DFT results

With r2SCAN ΔSCF on HSE06 geometries, we obtain for an As atom (bonded to 1 As at 2.48 Å, 2 Ga at 2.49 to 2.57 Å and 1 Al at 2.72 Å; 2.5 Å from the defect's centre; 0.9 Å into the GaAs from the interface) at an As dangling bond (backed by two Ga and one Al) (charge +1; 1.0 Å into the GaAs from the interface) in a stack of Al2O3 on As-terminated GaAs(001) (remark: atoms' shifts narrowly missed their lab check; one small model of the interface) a core-level As 3d binding-energy shift (relative to the same atom without the defect) of 1.27 eV.
With PBEsol ΔSCF on r2SCAN geometries, we obtain for the vacancy-Be pair (V$_{\mathrm{As}}$–Be$_{\mathrm{Ga}}$) in CuAu-type InGaAs$_{2}$ (In and Ga in alternate (001) planes (the real alloy is mostly random), charge 0, atom: As with 1 Be at 2.21 Å, 1 Ga at 2.46 Å and 2 In at 2.62 Å, 2.2 Å from the defect) (remark: such values missed their lab check; one k-point can split like atoms by about 0.3 eV) a core-level As 3d binding-energy shift (relative to the perfect crystal) of -0.18 eV.
With HSE06 ΔSCF on r2SCAN geometries, we obtain for the Zn-As pair (Zn$_{\mathrm{Ga}}$–As$_{\mathrm{Ga}}$) in ZB gallium monoarsenide (charge -1, atom: As with 4 As at 2.53 to 2.61 Å, part of the defect) (remark: such values missed their lab check; one k-point can split like atoms by about 0.3 eV) a core-level As 3d binding-energy shift (relative to the perfect crystal) of 0.56 eV.
Calculations on the In-As pair (In$_{\mathrm{Cd}}$–As$_{\mathrm{Te}}$) in zincblende cadmium(II) telluride (space group F$\bar{4}$3m, no. 216) (charge 0, atom: As with 1 In at 2.59 Å and 3 Cd at 2.62 to 2.63 Å, part of the defect) with PBEsol ΔSCF on r2SCAN geometries (remark: such values missed their lab check) yield a core-level As 3d binding-energy shift (relative to As on Te's site at charge -1) of 0.59 eV.
With HSE06 ΔSCF on r2SCAN geometries, we obtain for the Sb-As pair (Sb$_{\mathrm{Ge}}$–As$_{\mathrm{Ge}}$) in diamond-cubic germanium (space group Fd$\bar{3}$m, no. 227) (at the measured lattice, charge 0, atom: As with 5 Ge at 2.43 to 3.14 Å, part of the defect) (remark: such values missed their lab check; one k-point can split like atoms by about 0.3 eV) a core-level As 3d binding-energy shift (relative to As on Ge's site at charge +1) of -1.25 eV.
Calculations on Be on Al's site next to Si on Al's site in zinc-blende AlAs (space group F-43m) (charge 0, atom: As with 1 Be at 2.35 Å, 1 Si at 2.38 Å and 2 Al at 2.49 Å, 2.4 Å from the defect) with HSE06 ΔSCF on r2SCAN geometries (remark: such values missed their lab check; one k-point can split like atoms by about 0.3 eV) yield a core-level As 3d binding-energy shift (relative to the perfect crystal) of 0.24 eV.